Calculated properties

PBEsol ΔSCF on r2SCAN+rVV10 geometries predicts that an Al atom (bonded to 3 Cl, and to O of the surface) of intact adsorbed AlCl3 on amorphous Al2O3 bearing 7.2 OH groups per square nanometer (adsorption density 0.90 nm⁻²) (remark: its lab check passed, but had no case like this; one small patch, and a learned potential made the glass; the surface is metastable, as it has a lower form; a bond of the surface opens) has an Al 2p3/2 binding energy shift relative to the substrate peak of 0.82 eV.
r2SCAN ΔSCF on r2SCAN+rVV10 geometries gives a surface Al atom (bonded to 6 Ni and 2 Al, and to N of the adsorbate; 0.2 Å above the adsorbate-free surface's top heavy atom; one of 2 alike) beside intact adsorbed SiH(NMe2)3 on NiAl(110) (clean surface) (adsorption density 1.08 nm⁻²) (remark: its lab check passed, but had no case like this; at best metastable, as a reacted form is lower) an Al 2p3/2 binding energy shift relative to the substrate peak of 0.25 eV, an Al 2p3/2 core-level shift excluding final-state screening, relative to the same line of the substrate of 0.43 eV and a final-state contribution to the Al 2p3/2 core-level shift relative to the substrate peak of -0.18 eV.
PBEsol ΔSCF on r2SCAN+rVV10 geometries gives a surface Al atom (bonded to 6 Ru and 3 Al, and to Cl of the adsorbate; level with the adsorbate-free surface's top heavy atom; one of 2 alike) beside reacted SiMe2Cl2 (split into C2H6Si (on Ru) and 2 × Cl (on Al and Ru)) on RuAl(110) (clean surface) (adsorption density 1.00 nm⁻²) (remark: its lab check passed, but had no case like this; other products may be lower) an Al 2p3/2 binding energy shift relative to the substrate peak of 0.60 eV.
PBEsol ΔSCF on r2SCAN+rVV10 geometries gives a surface Al atom (bonded to 3 N, and to N of the adsorbate; 0.1 Å above the adsorbate-free surface's top heavy atom) beside the adsorbed product of the step SiMe3(NMe2) → SiMe3* + NMe2* on AlN(10-10) (clean surface) (adsorption density 1.08 nm⁻²) (remark: its lab check passed, but had no case like this; the product may have lower forms) an Al 2p3/2 binding energy shift relative to the substrate peak of 0.31 eV.